Computed values

gaseous ZnMe2(PH3) by PBE0-D3(BJ) → permanent electric dipole moment 1.57 D, highest occupied molecular orbital eigenvalue, ε_HOMO -6.94 eV, calculated ΔE_HOMO-LUMO 6.50 eV, ZPE correction to the electronic energy 250.6 kJ/mol, molar entropy under standard conditions of pressure, 298 K 421 J/(mol K), harmonic frequency of the strongest IR band 711 cm^-1
gaseous AlH2(N(CH3)2) by PBE0-D3(BJ) → molecular dipole 0.97 D, orbital energy of the HOMO, ε_HOMO -6.48 eV, calculated E_LUMO − E_HOMO 5.61 eV, zero-point correction 251.5 kJ/mol, molar entropy in the standard state at 298 K 313 J/(mol K)
gaseous NbEtF4 by PBE0-D3(BJ) → permanent electric dipole moment 2.06 D, highest occupied molecular orbital eigenvalue, ε_HOMO -8.52 eV, calculated ΔE_HOMO-LUMO 5.75 eV, ZPE correction to the electronic energy 193.3 kJ/mol, molar entropy under standard conditions of pressure, 298 K 407 J/(mol K), harmonic frequency of the strongest IR band 725 cm^-1
two-atom system of uncharged He and Ne in free space, lowest electronic state found, positive if the Ne end is positive by scalar-relativistic r2SCAN → permanent dipole moment (PDM) at R = 0.6 Å 3.27 D, permanent dipole moment (PDM) at R = 0.7 Å 3.01 D, permanent dipole moment (PDM) at R = 0.8 Å 2.33 D, permanent dipole moment (PDM) at R = 0.9 Å 1.50 D, permanent dipole moment (PDM) at R = 1 Å 0.91 D, permanent dipole moment (PDM) at R = 1.1 Å 0.56 D
two-atom system of uncharged Se and Kr in free space, lowest electronic state found, positive if the Kr end is positive by scalar-relativistic r2SCAN → permanent dipole moment (PDM) at R = 0.7 Å 1.58 D, permanent dipole moment (PDM) at R = 0.8 Å 1.76 D, permanent dipole moment (PDM) at R = 0.9 Å 1.92 D, permanent dipole moment (PDM) at R = 1 Å 2.07 D, permanent dipole moment (PDM) at R = 1.1 Å 2.23 D, permanent dipole moment (PDM) at R = 1.2 Å 2.41 D
gaseous [B(iBu)3]2 by PBE0-D3(BJ) → permanent electric dipole moment 0.29 D, highest occupied molecular orbital eigenvalue, ε_HOMO -7.81 eV, calculated ΔE_HOMO-LUMO 7.40 eV, ZPE correction to the electronic energy 1942.2 kJ/mol, molar entropy under standard conditions of pressure, 298 K 910 J/(mol K), harmonic frequency of the strongest IR band 3113 cm^-1
gaseous Li(EtCp) by PBE0-D3(BJ) → permanent electric dipole moment 3.77 D, highest occupied molecular orbital eigenvalue, ε_HOMO -5.77 eV, calculated ΔE_HOMO-LUMO 5.01 eV, ZPE correction to the electronic energy 370.4 kJ/mol, molar entropy under standard conditions of pressure, 298 K 348 J/(mol K), harmonic frequency of the strongest IR band 780 cm^-1
gaseous NiHBr by PBE0-D3(BJ) → permanent electric dipole moment 2.13 D, highest occupied molecular orbital eigenvalue, ε_HOMO -8.11 eV, calculated ΔE_HOMO-LUMO 3.92 eV, ZPE correction to the electronic energy 15.4 kJ/mol, molar entropy under standard conditions of pressure, 298 K 280 J/(mol K), harmonic frequency of the strongest IR band 1939 cm^-1
gaseous InC4H13N2, the monomer of In2(C2H7N2)2(Me)4 (C2H7N2 has SMILES CN(C)[NH-]), from the crystal with space group P-1, 1 formula unit per primitive cell, hypothetical packing copied from the Ga analogue by rev-vdW-DF2 → permanent electric dipole moment (μ) 0.45 D, harmonic wavenumber of the lowest-frequency vibrational mode 24 cm^-1
gaseous InEt3, name: triethylindium by ωB97M-V without VV10//ωB97X-D3(BJ) → net dipole moment 0.03 D
gaseous BCl2(StBu) by PBE0-D3(BJ) → permanent electric dipole moment 2.88 D, highest occupied molecular orbital eigenvalue, ε_HOMO -7.66 eV, calculated ΔE_HOMO-LUMO 6.52 eV, ZPE correction to the electronic energy 342.8 kJ/mol, molar entropy under standard conditions of pressure, 298 K 415 J/(mol K), harmonic frequency of the strongest IR band 917 cm^-1
gaseous NbMe5 by PBE0-D3(BJ) → permanent electric dipole moment 1.15 D, highest occupied molecular orbital eigenvalue, ε_HOMO -7.17 eV, calculated ΔE_HOMO-LUMO 5.36 eV, ZPE correction to the electronic energy 459.0 kJ/mol, molar entropy under standard conditions of pressure, 298 K 450 J/(mol K), harmonic frequency of the strongest IR band 3098 cm^-1
gaseous SnEt by PBE0-D3(BJ) → permanent electric dipole moment 0.52 D, highest occupied molecular orbital eigenvalue, ε_HOMO -4.60 eV, calculated ΔE_HOMO-LUMO 1.88 eV, ZPE correction to the electronic energy 165.1 kJ/mol, molar entropy under standard conditions of pressure, 298 K 309 J/(mol K), harmonic frequency of the strongest IR band 3026 cm^-1
an isolated pair of neutral Mg and Ga atoms, lowest electronic state found, positive if the Ga end is positive by scalar-relativistic r2SCAN → permanent dipole moment (PDM) at R = 0.5 Å 1.08 D, permanent dipole moment (PDM) at R = 0.6 Å 1.16 D, permanent dipole moment (PDM) at R = 0.7 Å -1.14 D, permanent dipole moment (PDM) at R = 0.8 Å -0.75 D, permanent dipole moment (PDM) at R = 0.9 Å -0.66 D, permanent dipole moment (PDM) at R = 1 Å -0.71 D
gaseous Cu(OAc), name: (acetato)copper by ωB97M-V without VV10//ωB97X-D3(BJ) → net dipole moment 2.36 D
gaseous RhO3, name: rhodium trioxide by ωB97M-V without VV10//ωB97X-D3(BJ) (remark: spin-contaminated) → net dipole moment 0.49 D
an isolated pair of neutral K and Re atoms, lowest electronic state found, positive if the Re end is positive by scalar-relativistic r2SCAN → permanent dipole moment (PDM) at R = 1.3 Å 0.12 D, permanent dipole moment (PDM) at R = 1.4 Å -0.37 D, permanent dipole moment (PDM) at R = 1.5 Å -1.03 D, permanent dipole moment (PDM) at R = 1.6 Å -1.75 D, permanent dipole moment (PDM) at R = 1.8 Å -3.22 D, permanent dipole moment (PDM) at R = 2 Å -5.78 D
gaseous BH3(PMe3), name: trihydrido(trimethylphosphine)boron by ωB97M-V without VV10//ωB97X-D3(BJ) → net dipole moment 5.22 D
gaseous TaBr, name: tantalum monobromide by ωB97M-V without VV10//ωB97X-D3(BJ) (remark: a ground state's spin is unsure) → net dipole moment 1.79 D
gaseous OsOF3, name: trifluorooxoosmium by ωB97M-V without VV10//ωB97X-D3(BJ) → net dipole moment 1.14 D
an isolated pair of neutral Na and Co atoms, lowest electronic state found, positive if the Co end is positive by scalar-relativistic r2SCAN → permanent dipole moment (PDM) at R = 0.45 Å 1.20 D, permanent dipole moment (PDM) at R = 0.5 Å 0.45 D, permanent dipole moment (PDM) at R = 0.6 Å -0.76 D, permanent dipole moment (PDM) at R = 0.7 Å -1.64 D, permanent dipole moment (PDM) at R = 0.8 Å -2.39 D, permanent dipole moment (PDM) at R = 0.9 Å -2.85 D
gaseous Ir(NMe2)2, name: bis(dimethylamido)iridium by ωB97M-V without VV10//ωB97X-D3(BJ) → net dipole moment 0.16 D
gaseous MoO2Cl(NMe2), name: chloro(dimethylamido)dioxomolybdenum by ωB97M-V without VV10//ωB97X-D3(BJ) → net dipole moment 4.83 D
gaseous RuH(BH2O)F4 by ωB97X-V (remark: spin-contaminated; a species has a lower, rearranged form) → net dipole moment 3.60 D
gaseous NbF4(SH) by PBE0-D3(BJ) → permanent electric dipole moment 0.88 D, highest occupied molecular orbital eigenvalue, ε_HOMO -8.63 eV, calculated ΔE_HOMO-LUMO 5.13 eV, ZPE correction to the electronic energy 49.3 kJ/mol, molar entropy under standard conditions of pressure, 298 K 377 J/(mol K), harmonic frequency of the strongest IR band 714 cm^-1
gaseous Zn(OH)2 by PBE0-D3(BJ) → permanent electric dipole moment 1.75 D, highest occupied molecular orbital eigenvalue, ε_HOMO -8.49 eV, calculated ΔE_HOMO-LUMO 7.27 eV, ZPE correction to the electronic energy 67.9 kJ/mol, molar entropy under standard conditions of pressure, 298 K 291 J/(mol K), harmonic frequency of the strongest IR band 770 cm^-1
two-atom system of uncharged As and Sn in free space, lowest electronic state found, positive if the Sn end is positive by scalar-relativistic r2SCAN → permanent dipole moment (PDM) at R = 2.2 Å 1.95 D
gaseous MoO2FI by ωB97X-D3(BJ) → net dipole moment 1.53 D
two-atom system of uncharged V and Cu in free space, lowest electronic state found, positive if the Cu end is positive by scalar-relativistic r2SCAN → permanent dipole moment (PDM) at R = 1.8 Å -1.29 D, permanent dipole moment (PDM) at R = 2 Å -1.30 D
gaseous Cu(OEt) by PBE0-D3(BJ) → permanent electric dipole moment 3.31 D, highest occupied molecular orbital eigenvalue, ε_HOMO -6.33 eV, calculated ΔE_HOMO-LUMO 3.77 eV, ZPE correction to the electronic energy 181.3 kJ/mol, molar entropy under standard conditions of pressure, 298 K 320 J/(mol K), harmonic frequency of the strongest IR band 2959 cm^-1
two-atom system of uncharged Xe and Lu in free space, lowest electronic state found, positive if the Lu end is positive by scalar-relativistic r2SCAN → permanent dipole moment (PDM) at R = 0.4 Å 0.57 D, permanent dipole moment (PDM) at R = 0.45 Å 3.35 D, permanent dipole moment (PDM) at R = 0.5 Å 7.37 D, permanent dipole moment (PDM) at R = 0.6 Å 0.54 D, permanent dipole moment (PDM) at R = 0.7 Å -0.76 D, permanent dipole moment (PDM) at R = 0.8 Å -1.60 D
gaseous Si(iBu)(OMe)3 by PBE0-D3(BJ) → permanent electric dipole moment 1.15 D, highest occupied molecular orbital eigenvalue, ε_HOMO -7.81 eV, calculated ΔE_HOMO-LUMO 7.62 eV, ZPE correction to the electronic energy 659.4 kJ/mol, molar entropy under standard conditions of pressure, 298 K 534 J/(mol K), harmonic frequency of the strongest IR band 1146 cm^-1